Cu2SnS2Se (Imm2) / r2SCAN (remark: without LO-TO splitting) / highest zone-center phonon frequency: 342 cm-1